## bare Rh(111) surface, reaction Cu(acac)2 → Cu(acac)* + acac* (dissociative adsorption), 0.99 nm² cell
r2SCAN+rVV10 results
remark: crowded by its periodic images; r2SCAN+rVV10's magnetism here may be an artefact; the saddle covers only a later part of the step
TS bond length of the shorter of the two Cu–O bonds that are cleaved: 2.64 Å
transition-state interatomic distance of the Cu–O bond broken in the reaction, larger of two values: 4.04 Å
lower bound on the imaginary mode frequency at the first-order saddle point: 52 cm⁻¹

## ferroelectric orthorhombic HfO₂, defect pair of an O interstitial and an O interstitial (Oᵢ–Oᵢ), in its lowest form at each charge
HSE06 results
remark: not checked against measurements
relaxation volume of the defect with charge 0: 13.0 Å3
slope of the defect formation energy versus biaxial strain in the (001) plane (tensile positive) for charge state 0: -123 meV/%
strain coefficient of the formation energy for uniaxial stress along [100], tension positive, charge state q = 0: -67 meV/%

## amorphous In-Ga-Zn-O (In:Ga:Zn = 3:1:2), O atom (neighbours In at 2.10 Å (which has 6 O), In at 2.14 Å (6 O), In at 2.18 Å (6 O); 3.24 Å from the defect) at interstitial H (charge -1; as H on metal; nearest metals In at 1.8 Å, Zn at 1.8 Å, In at 2.8 Å, Zn at 2.8 Å and Zn at 3.0 Å)
r2SCAN results
remark: not checked against measurements; a learned potential made the glass; usually not the lowest form at this charge; includes a lasting rearrangement of the glass; without the cell's charged background, about 0.2 eV higher per unit of positive charge; with the core hole its sign may differ
O 1s binding energy shift without final-state effects, relative to the O average in the defect-free film: -0.59 eV
initial-state O 1s core-level binding energy shift relative to the same atom in the defect-free structure: -0.47 eV

## bimolecular oxidative-addition reaction between Co(CO)₃(g) and SiH₄(g) producing CoH(SiH₃)(CO)₃(g)
PW6B95-D3(BJ)//ωB97X-D3(BJ) results
remark: the same calculation in ωB97M-V missed its lab check on transition metals' reaction enthalpies; the bond is only partly broken in the product
298 K reaction enthalpy: -42.3 kJ mol⁻¹